First-principles data

At the HSE06 level, H2HfSe [R3m] shows a cell volume per atom of 11.9 Å^3/atom.